Simulation summary

a-SiO2 with a free-OH surface coverage of 1.4 groups/nm², etch step (*O)3Si(OH) + HF(g) + H2O(g) → (*O)2SiF(OH) + *OH + H2O(g) (HF breaking the Si-O back bond, with H2O as the proton's relay), Si center with Si-O distances of 1.62, 1.63, 1.65 and 1.66 Å before reaction, 1.66 Å bond cleaved, 1.45 nm² simulation cell by HSE06-D3(BJ)//r2SCAN+rVV10 (remark: r2SCAN+rVV10 missed its lab check on barriers; one patch of a glass that a learned potential made; one site of one small amorphous model; the surface is metastable, as it has a lower form) → activation barrier (from the adsorbed state) 0.72 eV